Within DFT (PBEsol), trigonal Pt2RuTiSi5 (space group No. 156) (+1.5% [0001] uniaxial strain, lateral dimensions fixed) is found to have a N(E) within ~0.2 eV of E_F of 0.365 states/eV per atom, a total energy per atom referenced to zero strain of 2.671 meV/atom and a σ (uniaxial, tension positive) of 3.889 GPa. trigonal LaMg2As2 (space group No. 164) was studied in DFT (PBEsol), where its N(E) within ~0.2 eV of E_F equals 0.375 states/eV per atom. tetragonal Sn4AgPd (space group No. 123) was studied in DFT (PBEsol), where its N(E) within ~0.2 eV of E_F equals 0.382 states/eV per atom. NiAl3 (space group P63/mmc) (on the lattice of IrAl3) was studied in TM, where its N(E) within ~0.2 eV of E_F equals 0.540 states/eV per atom. Within vdW-DF-cx, trigonal ReTa2S2Se4 (space group No. 156) is found to have a N(E) within ~0.2 eV of E_F of 0.723 states/eV per atom. Within DFT (PBEsol), rhombohedral MoW4Ta2 (space group No. 166) (-2.4% [0001] uniaxial strain) is found to have a N(E) within ~0.2 eV of E_F of 0.404 states/eV per atom, a total energy per atom referenced to zero strain of 9.622 meV/atom and a σ (uniaxial, tension positive) of -8.096 GPa. orthorhombic Ni2IrCoSi4 (space group No. 25) was studied in OFR2, where its N(E) within ~0.2 eV of E_F equals 0.287 states/eV per atom, its degree of spin polarisation around E_F equals -19.87 % and its largest atomic spin magnetic moment equals 0.353 Bohr magnetons. cubic RhRbCs2O6 (space group No. 225) was studied in r²SCAN-L (remark: doubtful: the average over energy may be far from the value at the Fermi level itself, and can even change the other way), where its N(E) within ~0.2 eV of E_F equals 1.428 states/eV per atom. Within DFT (PBEsol), trigonal Tl2TaTi3C2 (space group No. 156) is found to have a N(E) within ~0.2 eV of E_F of 0.374 states/eV per atom, a G_H of 91.40 GPa, a VRH-averaged elastic modulus E of 226.7 GPa, a C11 of 272.4 GPa, a C12 of 66.36 GPa and a C13 of 95.59 GPa. Within BLYP, V4CrS4 (space group I4/m) is found to have a N(E) within ~0.2 eV of E_F of 0.662 states/eV per atom. Within DFT (PBEsol), rhombohedral Pt5CoFe (space group No. 160) (+1% [0001] uniaxial strain) is found to have a N(E) within ~0.2 eV of E_F of 0.999 states/eV per atom, a degree of spin polarisation around E_F of -22.63 %, a largest atomic spin magnetic moment of 2.927 Bohr magnetons, a total energy per atom referenced to zero strain of 1.203 meV/atom and a σ (uniaxial, tension positive) of 3.001 GPa. monoclinic Al2W3Mo2Ta (space group No. 5) was studied in revTPSS, where its N(E) within ~0.2 eV of E_F equals 0.307 states/eV per atom. hexagonal SnCuHf (space group No. 189) was studied in r2SCAN meta-GGA (remark: doubtful: the k-mesh, or the interpolation on it, may be too coarse), where its N(E) within ~0.2 eV of E_F equals 0.422 states/eV per atom. Within SCAN, orthorhombic InGa3PBi3 (space group No. 25) is found to have a N(E) within ~0.2 eV of E_F of 0.123 states/eV per atom. Within r2SCAN meta-GGA, orthorhombic W2VSi6 (space group No. 71) (8 GPa) is found to have a N(E) within ~0.2 eV of E_F of 0.275 states/eV per atom. Within HSE06 hybrid DFT, U2Co2Ga (space group P4/mbm) (remark: doubtful) is found to have a N(E) within ~0.2 eV of E_F of 0.498 states/eV per atom. Within TASK, In4NAs2Sb (space group R3m) (-2% uniaxial strain along [0001]) is found to have a N(E) within ~0.2 eV of E_F of 0.095 states/eV per atom. Within DFT (PBEsol), tetragonal Ga6PtCa (space group No. 123) is found to have a N(E) within ~0.2 eV of E_F of 0.309 states/eV per atom. Within HSE06 hybrid DFT, tetragonal NiPt2Co3Mo2 (space group No. 119) is found to have a N(E) within ~0.2 eV of E_F of 0.480 states/eV per atom, a degree of spin polarisation around E_F of 34.67 % and a largest atomic spin magnetic moment of 1.945 Bohr magnetons. Ti2Cu3 (space group Cmcm) (+4.5% shear strain between [001] and [100]) was studied in DFT (PBEsol), where its N(E) within ~0.2 eV of E_F equals 0.732 states/eV per atom, its degree of spin polarisation around E_F equals -8.91 %, its largest atomic spin magnetic moment equals 0.293 Bohr magnetons, its total energy per atom referenced to zero strain equals 6.132 meV/atom and its tangential stress equals 3.222 GPa. trigonal Ag4Au5Sb (space group No. 156) was studied in DFT (PBEsol), where its N(E) within ~0.2 eV of E_F equals 0.270 states/eV per atom. VPt4Si5 (space group P3m1) (+1.6% biaxial strain in the (0001) plane) was studied in r2SCAN meta-GGA, where its N(E) within ~0.2 eV of E_F equals 0.328 states/eV per atom, its total energy per atom referenced to zero strain equals 7.839 meV/atom and its average in-plane normal stress (+ tensile, − compressive) equals 4.853 GPa. Within MVS, Cu3BiSe4 (space group I-42m) is found to have a N(E) within ~0.2 eV of E_F of 0.571 states/eV per atom. Within vdW-DF-C09, Ta9Ir (space group C2/m) is found to have a N(E) within ~0.2 eV of E_F of 0.901 states/eV per atom.